Formula, Space group, Case, measured, Theory, Remark, Surface energy [J/m2]
Ti3FeIr2(101) surface, "P4/mmm, #123", 14.0 Å film, -, PBEsol, -, 2.82
TiPtGa(11-20) surface, "P6_3/mmc, #194", 8.7 Å film, -, PBEsol, -, 1.98
BeHg5Te6, Cm, "(010) surface, 13.5 Å film", -, SevenNet-l3i5+D3(BJ) (machine-learned potential), -, 0.26
Nb5Ru3(110) surface, "P4/mmm, #123", 11.2 Å film, -, MS-B86bl, doubtful: it includes the strain energy of another functional's geometry, 2.26
Au3Cu2, I4/mmm, "(110) surface, 4.0 Å film", Cu0.4Au0.6 (alloy): mean surface energy = 0.91 J/m² (1123 K), HSE06, doubtful: it includes the strain energy of another functional's geometry, 1.12
Ti5InBi2(100) surface, "I4/mcm, #140", 10.6 Å film, -, LDA, doubtful: it includes the strain energy of another functional's geometry, 1.59
Ba2AuO2I(11-20) surface, "R-3m, #166", 10.8 Å film, -, MACE-MPA-0 (machine-learned potential), -, 0.43
ordered Sr0.5Ca0.5Si2(100) surface, "I-4m2, #119", 10.8 Å film, -, HSE03+SOC, doubtful: it includes the strain energy of another functional's geometry, 0.80
MgZr2(10-11) surface, "C2/m, #12", 10.9 Å film, -, r²SCAN+SOC, doubtful: it includes the strain energy of another functional's geometry, 1.45
K2Na2HgAs2(11-20) surface, "R-3m, #166", 5.3 Å film, -, BLYP, doubtful: it includes the strain energy of another functional's geometry, 0.23
UPtIn(10-10) surface, "P-62m, #189", 12.6 Å film, -, PBEsol, -, 1.58
WAu(110) surface, "Pm-3m, #221", 9.0 Å film, -, optB88-vdW, doubtful: it includes the strain energy of another functional's geometry, 0.84
Nb4InC2P, P-6m2, "(11-20) surface, 6.4 Å film", -, r²SCAN+SOC, doubtful: it includes the strain energy of another functional's geometry, 2.42
Ag3Cu(110) surface, "P4/mmm, #123", 4.0 Å film, -, HSE06, doubtful: it includes the strain energy of another functional's geometry, 0.94
Ga2BP3(11-20) surface, "P3m1, #156", 7.3 Å film, -, WC, doubtful: it includes the strain energy of another functional's geometry, 0.69
Ag2ZnIn2S5(010) surface, "Cm, #8", 6.0 Å film, -, r2SCAN, -, 0.56